Computed values

At the rev-vdW-DF2 with HSE06 band edges level, a titanium interstitial defect in bixbyite dysprosium oxide (using elemental reference phases for the atomic chemical potentials) (remark: a lower state may be missing; an unsure finite-size correction; the guest's 4f shell is frozen; not checked against measurements) shows an energy of defect formation with the Fermi level at the gap centre of 0.41 eV and a most stable charge state with the Fermi level at midgap of 3 e.

At the rev-vdW-DF2//r2SCAN+rVV10 level, the reaction N(surface) + 3 HCl(g) → 3 Cl(surface) + NH3(g) on initially bare cubic TaN(100), after replacing 2.6 N per nm² by 3 Cl each (simulation cell with a 0.77 nm² cross-section parallel to the surface) (remark: not checked against measurements; r2SCAN+rVV10's magnetism here may be an artefact; the starting surface has a lower form) shows a cumulative average reaction energy up to this coverage, starting from zero of -4.09 eV and an average ΔE of reaction over the coverage range from 1.3 per nm² to the present coverage of -3.96 eV.